At the HISS level, silicon dangling bond with two N neighbors and one O neighbor, near the interface between Si(001) and Si<sub>4</sub>O<sub>5</sub>N<sub>2</sub> (1.9 Å into the amorphous Si4O5N2 from interface 1, total charge 0, reaction: Si-H + NH3 → Si-NH2 + H2) (remark: one path at one site in one model; a route with other bond changes is lower; an end point may not be fully relaxed; more than one step, with one saddle converged; the path dips below its start; not checked against measurements) shows a forward barrier of 2.53 eV. According to r²SCAN, a Si dangling bond bonded to two Si atoms and one O atom near the SiO<sub>2</sub>/strained Si<sub>0.75</sub>Ge<sub>0.25</sub>(001) interface, Si<sub>0.75</sub>Ge<sub>0.25</sub> at the in-plane lattice constant of Si (0.7 Å into the Si0.75Ge0.25 from interface 2, total charge -1, reaction: Si-H + H in a bond of the channel → bare Si + H2) (remark: one path at one site in one model; the bonds that change differ from those named; the same calculation in HSE06 missed its lab check) has a forward barrier of 0.95 eV. According to RPBE, an N dangling bond (backed by three Ga) near the interface of Si3N4 on the polar faces of GaN (0.8 Å into the GaN from interface 2, the N face, (000-1), of GaN against Si3N4, total charge 0, reaction: N-H + H′2 → N-H′ + HH′) (remark: one path at one site in one model; an end point may not be fully relaxed; more than one step, with one saddle converged; the path dips below its start; not checked against measurements) has a forward barrier of 0.60 eV. At the HSE level, an O vacancy near the interface of nitrided SiO2 on Si(001) (1.1 Å into the Si from interface 1, total charge 0, reaction: Si-Si + H2 → Si-H + H-Si) (remark: one path at one site in one model; not checked against measurements) shows a forward barrier of 1.88 eV, a reverse barrier of 1.72 eV and a reaction energy (final less initial state) of 0.16 eV. According to r²SCAN, Si dangling bond back-bonded to one Ge, one O and one Si near the interface of HfO<sub>2</sub>/SiO<sub>2</sub> on Si<sub>0.75</sub>Ge<sub>0.25</sub>(001) pseudomorphically strained to Si (0.6 Å into the Si0.75Ge0.25 from interface 1, the upper (001) face of Si0.75Ge0.25 against SiO2, total charge -1, reaction: Si-H + H in a bond of the channel → bare Si + H2) (remark: one path at one site in one model; the bonds that change differ from those named; an end point may not be fully relaxed; more than one step, with one saddle converged; the same calculation in HSE06 missed its lab check) has a forward barrier of 0.12 eV. According to r²SCAN, a trivalent silicon defect bonded to three carbon atoms near the interface of SiO<sub>2</sub> on the polar faces of 4H-SiC (0.8 Å into the 4H-SiC from interface 1, the Si face, (0001), of 4H-SiC against SiO2, total charge +1, reaction: Si-H + H on an anion → bare Si + H2) (remark: one path at one site in one model; the H2 is bound to the site; the same calculation in HSE06 missed its lab check) has a forward barrier of 0.80 eV, a reverse barrier of 0.30 eV and a reaction energy (final less initial state) of 0.50 eV. According to RPBE, a regular Ga-O bond near the interface of amorphous Al2O3 on amorphous InGa3Zn2O8 (0.9 Å into the amorphous InGa3Zn2O8 from interface 2, total charge 0, reaction: Ga-O + H2 → Ga-H + H-O) (remark: one path at one site in one model; not checked against measurements) has a forward barrier of 0.90 eV, a reverse barrier of 0.29 eV and a reaction energy (final less initial state) of 0.61 eV. At the HISS level, a Si dangling bond (backed by two Si and one O) near the interface of HfO2/SiO2 on Si(001) (0.5 Å into the Si from interface 4, the lower (001) face of Si against SiO2, total charge 0, reaction: Si-H + H2S → Si-SH + H2) (remark: one path at one site in one model; not checked against measurements) shows a forward barrier of 1.79 eV. According to r²SCAN, normal Zn-O bond near the interface of a-Al<sub>2</sub>O<sub>3</sub> on a-In<sub>3</sub>GaZn<sub>2</sub>O<sub>8</sub> (0.6 Å into the amorphous In3GaZn2O8 from interface 2, total charge 0, reaction: Zn-O + H2 → Zn-H + H-O) (remark: one path at one site in one model; may include a change elsewhere in the stack; the reactants have a lower arrangement; not checked against measurements) has a forward barrier of 0.14 eV and a reaction energy (final less initial state) of -0.89 eV.